DFT results

crystal	symmetry	system	theory	remark	result
β-silicon nitride	P6$_{3}$/m, No. 176	Ge substitutional on Si next to the N vacancy, charge 0, spin 1/2, on the N site with 3 Si at a mean 1.73 Å, about Cs symmetry, nucleus: N with 3 Si at 1.73 to 1.75 Å, 3.69 Å from the atom with the most spin, mean of 2 alike	DD-PBE0 on HSE06 geometries	-	¹⁴N Fermi contact hyperfine constant 8.29 MHz; b(¹⁴N) in A∥ = a + 2b 0.90 MHz; ¹⁴N NQCC -2.36 MHz; N↑ − N↓ in the atom's Voronoi cell 0.017 electrons
wurtzite gallium nitride	P6$_{3}$mc, No. 186	Al substitutional on Ga next to the Ga vacancy, charge 0, spin 3/2, about Cs symmetry, nucleus: N with 1 Al at 1.87 Å and 2 Ga at 1.92 Å, 3.51 Å from the atom with the most spin	r²SCAN on HSE06 geometries	in a test radical the isotropic part was over 25% off the all-electron value	¹⁴N Fermi contact hyperfine constant 16.1 MHz; b(¹⁴N) in A∥ = a + 2b 9.25 MHz
sinoite (disilicon dinitride oxide)	-	antisite N on the O sublattice, charge +1, spin 1, about Cs symmetry, nucleus: N with 3 Si at 1.69 to 1.74 Å, 2.79 Å from the atom with the most spin, mean of 2 alike	r²SCAN on HSE06 geometries	HSE06, which gave the structure, may spread the hole too far; in a test radical the isotropic part was over 25% off the all-electron value	¹⁴N Fermi contact hyperfine constant 1.21 MHz; b(¹⁴N) in A∥ = a + 2b 1.83 MHz
w-aluminum nitride	-	Al vacancy next to the H interstitial, charge 0, spin 1, about Cs symmetry, nucleus: N with 3 Al at 1.83 to 1.84 Å, 3.35 Å from the atom with the most spin	r²SCAN on HSE06 geometries	in a test radical the isotropic part was over 25% off the all-electron value	¹⁴N Fermi contact hyperfine constant 13.5 MHz; b(¹⁴N) in A∥ = a + 2b 6.69 MHz